| Compound | Symmetry | Functional | Width of hyperbolic range [eV] | Mean interband ε2 from 800 to 2500 nm |
|---|---|---|---|---|
| GaNiSrGe<sub>2</sub> | #119 | r2SCAN | 0.00 | 29 |